{"formula": "Ge4SSe2Te", "sg": "Pm", "xc": "LDA", "remark": "doubtful: it includes the strain energy of another functional's geometry", "heat of formation [eV/atom]": -0.16}
{"formula": "MoTe2", "case": "two-dimensional structure, biaxial strain ε_∥ = +6%", "xc": "PBE", "ionization energy [eV]": 5.03}
{"formula": "rhombohedral CuOSeY", "sg": "R3m, #160", "xc": "MACE-MPA-0 (machine-learned potential)", "lowest q = 0 optical phonon frequency ν_opt (minus sign if imaginary) [cm-1]": 78.20}
{"formula": "monoclinic MoP2", "sg": "C2/m, #12", "case": "uniaxially strained by +2% along [010]", "xc": "PBEsol", "near-Fermi-level density of states (DOS, window half-width ≈ 0.2 eV) [states/eV per atom]": 0.257, "strain energy per atom [meV/atom]": 5.047, "longitudinal stress in uniaxial tension (+) or compression (−) [GPa]": 5.510}
{"formula": "CuPt-ordered InP0.5As0.5", "xc": "GFN1-xTB (tight binding)", "V/N [Å³/atom]": 27.2}
{"formula": "trigonal ordered In0.5Al0.5As", "sg": "P3m1, #156", "xc": "r2SCAN", "calculated minimum direct energy gap [eV]": 1.077}
{"formula": "tetragonal Ni2OSe", "sg": "P4/mmm, #123", "case": "under 2.5 GPa pressure", "xc": "PBEsol", "remark": "doubtful", "magnetic moment per atom [μB per atom]": 0.00}
{"formula": "Fe2OSe", "sg": "P4/mmm", "xc": "PBE+D2", "remark": "not the ground state", "heat of formation [eV/atom]": -0.46}
{"formula": "Ta2MoN3", "sg": "P3", "xc": "r2SCAN", "near-Fermi-level density of states (DOS, window half-width ≈ 0.4 eV) [states/eV per atom]": 0.396}
{"formula": "rock salt AsSn", "xc": "PBEsol", "remark": "without LO-TO splitting", "maximum zone-center phonon frequency (no LO-TO splitting) [cm-1]": 96}
{"formula": "orthorhombic Ag6SnZn", "sg": "Pmm2, #25", "case": "under 2.5 GPa pressure", "xc": "r2SCAN", "a [Å]": 4.688, "cell parameter along the b axis [Å]": 5.866, "unit cell dimension c [Å]": 5.019, "volumetric mass density [g cm⁻³]": 10.00, "mean nearest-neighbour distance [Å]": 2.852, "shortest Ag–neighbor distance in the first coordination shell [Å]": 2.828}
{"formula": "cubic Ni", "sg": "Fm-3m, #225", "experiment": "saturation moment per atom 0.6 μB (bulk)", "xc": "LDA (VWN)", "magnetic moment per atom [μB per atom]": 0.63}